Computed values

| Formula | Case | Functional | Remark | log10 of the vapor pressure in Pa at 25 °C | log10 of the vapor pressure in Pa at 200 °C | log10 of the vapor pressure in Pa at 250 °C | log10 of the vapor pressure in Pa at 300 °C | Subl. temp. (VP = 1 mmHg) [K] |
|---|---|---|---|---|---|---|---|---|
| solid Zr(C11H19O2)4 (C11H19O2 has SMILES CC(C)C(=O)C=C([O-])CC(C)(C)C) | molecular crystal, space group C2/c, 2 formula units per primitive cell, hypothetical packing copied from the Hf analogue | r²SCAN-D4//rev-vdW-DF2 | the same calculation in rev-vdW-DF2 missed its lab check on differences between like compounds; melting and decomposition are ignored; this method overstates metal-organics' vapor pressures, on average over tenfold; a very soft mode may overstate the entropy and pressure | -7.3 | 3.5 | 5.3 | 6.7 | 439 |